DFT results

1. antipolar Pbca phase of Hf0.5Zr0.5O2, epitaxially strained to the (001) plane of the polar phase at -1% biaxial strain, in its own lowest-energy orientation, single Hf16Zr16O64 SQS: r²SCAN+rVV10 mean Bader charge of Hf 2.73 e, mean Bader charge of Zr 2.69 e, mean Bader charge of O -1.35 e
2. antipolar Pbca phase of HfO2, in-plane lattice fixed to the polar phase's (011) plane at -3% biaxial strain, most stable orientation of this phase: r²SCAN+rVV10 mean Bader charge of Hf 2.72 e, mean Bader charge of O -1.36 e